First-principles data

At the r2SCAN+rVV10 level, layered hexagonal (held flat) AlN with B on 2.08% of the cation sites (stress-free, one quasi-random Al47BN48 cell) shows an effective number of nearest neighbors of Al of 4.6, an average length of bonds to Al of 1.940 angstrom, an effective number of nearest neighbors of B of 3.0, an average length of bonds to B of 1.595 angstrom, an effective number of nearest neighbors of N of 4.5 and an average length of bonds to N of 1.925 angstrom.
At the r2SCAN+rVV10 level, wurtzite Al0.67Sc0.33N with Zn on 4.17% of the cation sites and Si on 4.17% of the cation sites (stress-free, one quasi-random Al28Sc16Si2Zn2N48 cell) shows an effective number of nearest neighbors of Al of 3.9, an average length of bonds to Al of 1.905 angstrom, an effective number of nearest neighbors of Sc of 4.0, an average length of bonds to Sc of 2.071 angstrom, an effective number of nearest neighbors of Si of 3.9 and an average length of bonds to Si of 1.785 angstrom.
According to r2SCAN+rVV10, wurtzite AlN containing 16.7 at.% scandium relative to total cations ((0001) layer biaxially strained by +2%, one Al40Sc8N48 quasirandom cell, no configurational averaging) has an effective number of nearest neighbors of Al of 4.0, an average length of bonds to Al of 1.914 angstrom, an effective number of nearest neighbors of Sc of 4.0, an average length of bonds to Sc of 2.085 angstrom, an effective number of nearest neighbors of N of 3.9 and an average length of bonds to N of 1.932 angstrom.
At the r2SCAN+rVV10 level, rocksalt-structured Al0.75Sc0.25N with substitutional Ti (12.5% of cation sites) and charge-compensating cation vacancies (4.17% of cation sites) (zero external stress, random alloy modelled by one Al28Sc12Ti6N48 SQS) shows an effective number of nearest neighbors of Al of 5.8, an average length of bonds to Al of 2.053 angstrom, an effective number of nearest neighbors of Sc of 5.9, an average length of bonds to Sc of 2.162 angstrom, an effective number of nearest neighbors of Ti of 5.6 and an average length of bonds to Ti of 2.059 angstrom.
At the r2SCAN+rVV10 level, layered hexagonal Al0.67Sc0.33N kept flat, O substituting on 6.25% of the anion sites, with vacancies on 2.08% of the cation sites compensating (zero external stress, random alloy modelled by one Al31Sc16N45O3 SQS) shows an effective number of nearest neighbors of Al of 4.5, an average length of bonds to Al of 1.969 angstrom, an effective number of nearest neighbors of Sc of 4.8, an average length of bonds to Sc of 2.102 angstrom, an effective number of nearest neighbors of N of 4.5 and an average length of bonds to N of 2.009 angstrom.
According to r2SCAN+rVV10, Pca2_1 Hf0.5Zr0.5O2:Al with 6.25% Al on the cation sublattice and 1.56% compensating plus 1.56% uncompensated V_O on the O sublattice (zero external stress, random alloy modelled by one Hf15Zr15Al2O62 SQS) has an effective number of nearest neighbors of Al of 5.0, an average length of bonds to Al of 1.900 angstrom, an effective number of nearest neighbors of Hf of 6.5, an average length of bonds to Hf of 2.128 angstrom, an effective number of nearest neighbors of Zr of 6.5 and an average length of bonds to Zr of 2.135 angstrom.
At the r2SCAN+rVV10 level, Al,Ta:Hf0.5Zr0.5O2, orthorhombic Pbcn, 6.25% Al + 6.25% Ta on cation sites (zero external stress, random alloy modelled by one Hf14Zr14Al2Ta2O64 SQS) shows an effective number of nearest neighbors of Al of 5.9, an average length of bonds to Al of 1.951 angstrom, an effective number of nearest neighbors of Hf of 5.7, an average length of bonds to Hf of 2.076 angstrom, an effective number of nearest neighbors of Zr of 5.8 and an average length of bonds to Zr of 2.095 angstrom.
According to r2SCAN+rVV10, wurtzite AlN with In on 16.7% of the cation sites, with the dopants confined to every second basal plane (stress-free, Al40In8N48 cell) has an effective number of nearest neighbors of Al of 4.0, an average length of bonds to Al of 1.902 angstrom, an effective number of nearest neighbors of In of 4.0, an average length of bonds to In of 2.104 angstrom, an effective number of nearest neighbors of N of 3.8 and an average length of bonds to N of 1.919 angstrom.
According to r2SCAN+rVV10, wurtzite Al0.67Sc0.33N containing 8.33 at.% boron relative to total cations ((0001) layer biaxially strained by +1%, one Al28Sc16B4N48 quasirandom cell, no configurational averaging) has an effective number of nearest neighbors of Al of 4.0, an average length of bonds to Al of 1.909 angstrom, an effective number of nearest neighbors of Sc of 4.1, an average length of bonds to Sc of 2.099 angstrom, an effective number of nearest neighbors of B of 2.9 and an average length of bonds to B of 1.512 angstrom.
According to r2SCAN+rVV10, tetragonal P42/nmc Hf0.5Zr0.5O2 with Al substituting 12.5% of the cation sites and charge-compensating vacancies on 3.12% of the O sites (epitaxially strained to the (111) plane of the polar phase at +2% biaxial strain, in its own lowest-energy orientation, single Hf14Zr14Al4O62 SQS) (remark: the tetragonal cell is distorted, and is tetragonal only on average) has an effective number of nearest neighbors of Al of 4.4, an average length of bonds to Al of 1.839 angstrom, an effective number of nearest neighbors of Hf of 6.3, an average length of bonds to Hf of 2.121 angstrom, an effective number of nearest neighbors of Zr of 6.6 and an average length of bonds to Zr of 2.153 angstrom.
At the r2SCAN+rVV10 level, antipolar orthorhombic (Pbca) Hf0.5Zr0.5O2 co-doped with 3.12 cat.% Al and 3.12 cat.% Ta (zero external stress, random alloy modelled by one Hf15Zr15AlTaO64 SQS) shows an effective number of nearest neighbors of Al of 5.6, an average length of bonds to Al of 1.983 angstrom, an effective number of nearest neighbors of Hf of 6.8, an average length of bonds to Hf of 2.134 angstrom, an effective number of nearest neighbors of Zr of 6.8 and an average length of bonds to Zr of 2.145 angstrom.
According to r2SCAN+rVV10, cubic zinc-blende AlN with 25% of the cations substituted by Zn and 25% by Hf (zero external stress, random alloy modelled by one Al24Zn12Hf12N48 SQS) has an effective number of nearest neighbors of Al of 3.9, an average length of bonds to Al of 1.902 angstrom, an effective number of nearest neighbors of Hf of 4.0, an average length of bonds to Hf of 2.040 angstrom, an effective number of nearest neighbors of Zn of 3.9 and an average length of bonds to Zn of 2.043 angstrom.
According to r2SCAN+rVV10, wz-AlN:Zn,Ta with 4.17% Zn and 2.08% Ta as percentages of all cation sites (zero external stress, random alloy modelled by one Al45Zn2TaN48 SQS) has an effective number of nearest neighbors of Al of 4.0, an average length of bonds to Al of 1.889 angstrom, an effective number of nearest neighbors of Zn of 4.0, an average length of bonds to Zn of 2.022 angstrom, an effective number of nearest neighbors of Ta of 4.0 and an average length of bonds to Ta of 1.940 angstrom.
According to r2SCAN+rVV10, monoclinic (P21/c) ZrO2 with Al on 3.12% of cation sites and F on 1.56% of anion sites (zero external stress, random alloy modelled by one Zr31AlO63F SQS) has an effective number of nearest neighbors of Al of 5.4, an average length of bonds to Al of 1.935 angstrom, an effective number of nearest neighbors of Zr of 6.7, an average length of bonds to Zr of 2.138 angstrom, an effective number of nearest neighbors of O of 3.4 and an average length of bonds to O of 2.131 angstrom.
According to r2SCAN+rVV10, wurtzite AlN containing 16.7 at.% lutetium relative to total cations ((0001) layer biaxially strained by +3%, one Al40Lu8N48 quasirandom cell, no configurational averaging) has an effective number of nearest neighbors of Al of 4.0, an average length of bonds to Al of 1.928 angstrom, an effective number of nearest neighbors of Lu of 4.2, an average length of bonds to Lu of 2.188 angstrom, an effective number of nearest neighbors of N of 3.8 and an average length of bonds to N of 1.948 angstrom.
At the r2SCAN+rVV10 level, (Al + Ta)-doped rutile TiO2 (8-f.u. cell, Ti sites substituted with 1 Al and 1 Ta) (most stable candidate in the search, 0% biaxially strained (110) layer with monoclinic Cm symmetry) (remark: not checked against measurements; for one orientation of the dopants) shows an effective number of neighbours coordinating aluminum of 6, a Δr_max(Al) from the ideal site of 0.01 angstrom, a mean Ta–X distance (X = bonded atom) of 1.975 angstrom, a minimum bond length around Ta of 1.954 angstrom, an effective number of neighbours coordinating tantalum of 6 and a Δr_max(Ta) from the ideal site of 0.04 angstrom.